* Mg3Pt6CoNi2 (space group C2/m): PBEsol+SOC (remark: doubtful: it includes the strain energy of another functional's geometry) energy of mixing ΔE_mix (reference states: MgPt₂Ni and MgPt₂Co, both in space group Cmmm) 2.206 meV per atom